- CsLi(N3)2 (space group P4/m): r²SCAN magnetization M 0.0 μB/atom
- triclinic Ba2 Bi3 F13 (space group P1): PBE magnetization M 0.0 μB/atom
- BaCuSi (space group P63/mmc): r²SCAN magnetization M 0.0 μB/atom
- orthorhombic Rb2 Sn1 Te4 Zn1 (space group Fddd): r²SCAN+rVV10 magnetization M 0.0 μB/atom
- Cs2CdIBr3 (space group P4/nmm): r²SCAN magnetization M 0.0 μB/atom
- orthorhombic rubidium perchlorate (space group Cmcm): PBE magnetization M 0.0 μB/atom
- triclinic Cs1 F5 Tl4 (space group P-1): r²SCAN+rVV10 magnetization M 0.0 μB/atom
- trigonal Cl1 Cu1 Pt1 Te2 (space group P3m1): r²SCAN+rVV10 magnetization M 0.0 μB/atom
- MgPdSi (space group Pnma): r²SCAN magnetization M 0.0 μB/atom
- TiP2 (space group P-62m): r²SCAN magnetization M 0.0 μB/atom
- tetragonal copper manganese arsenide: r²SCAN magnetization M 0.0 μB/atom
- Cu3CoCrSe4 (space group P-42m): r²SCAN magnetization M 0.0 μB/atom
- TlB3O6 (space group C2): r²SCAN+rVV10 magnetization M 0.0 μB/atom
- CeRuPb (space group P4/nmm): r²SCAN magnetization M 0.0 μB/atom
- monoclinic Ag1 Br1 P4 (space group P2$_{1}$): r²SCAN magnetization M 0.0 μB/atom
- rhombohedral Al1 Pa2 (space group R-3m): optB86b-vdW magnetization M 0.0 μB/atom